DFT results

At the SCAN level, NiLiSi2 [#63] (remark: doubtful: it includes the strain energy of another functional's geometry) shows a formation energy from the elements of -0.25 eV per atom.

At the DFT (r2SCAN) level, CoZnO2 [R-3m] (started as R-3m) (remark: not the ground state; doubtful: it includes the strain energy of another functional's geometry) shows a formation energy from the elements of -1.32 eV per atom.